First-principles data

| crystal | system | functional | remark | result |
|---|---|---|---|---|
| amorphous In-Ga oxide (In:Ga = 2:1) | Ga atom (bonded to 5 O; 3.89 Å from the defect) at an O vacancy with one H 2.8 Å away (charge -1; as H on metal; the missing O was bonded to 2 In and 2 Ga; the metals nearest to the vacant site are In at 1.8 Å, Ga at 1.9 Å, In at 2.2 Å, Ga at 2.5 Å and Ga at 3.6 Å) | r2SCAN | such values missed their lab check; a learned potential made the glass; metals trap two of the electrons, and in HSE06 such forms are almost never as stable as charge +1; includes a lasting rearrangement of the glass | C_Q(⁷¹Ga) -16.7 MHz; electric field gradient asymmetry parameter 0.38 |
| indium gallium oxide (amorphous, 1 In per 2 Ga) | Ga atom (bonded to 4 O; to 5 O without the defect; 2.82 Å from the defect) at interstitial H (charge -1; as H on metal; nearest metals Ga at 1.6 Å, In at 2.1 Å, Ga at 2.8 Å, Ga at 2.8 Å and Ga at 2.8 Å) | r2SCAN | such values missed their lab check; a learned potential made the glass; usually not the lowest form at this charge | C_Q(⁷¹Ga) 19.4 MHz; electric field gradient asymmetry parameter 0.57 |
| gallium zinc oxide (amorphous, 5 Ga per 1 Zn) | Ga atom (bonded to 4 O at 1.80 to 1.90 Å), melt-quench model no. 7, without defects | HSE06 on r²SCAN geometries | such values missed their lab check; a learned potential made the glass | C_Q(⁷¹Ga) 16.2 MHz |
| amorphous InGaZnO4 | Ga atom (bonded to 4 O; to 5 O without the defect; 2.43 Å from the defect) at an O vacancy (charge +2; the missing O was bonded to 2 Ga and 1 Zn; nearest metals Zn at 2.1 Å, Ga at 2.4 Å, Zn at 2.9 Å, Ga at 2.9 Å and In at 3.1 Å) | r2SCAN | such values missed their lab check; a learned potential made the glass | C_Q(⁷¹Ga) -17.4 MHz; electric field gradient asymmetry parameter 0.17 |